a single Mn adatom on Ta(100) | r²SCAN+rVV10 (remark: functionals disagree on its spin) | d$_{TS}$(ad–Ta), shortest, lowest-barrier hop: 2.34 Å | saddle-point height over the outermost atom of the clean surface, lowest-energy hopping path: 1.13 Å | Bader charge at the saddle point of the lowest-barrier hop: -0.24 e | magnitude of the Hirshfeld atomic spin population N↑ − N↓ of the adatom at the easiest hop's saddle point: 3.40 Bohr magnetons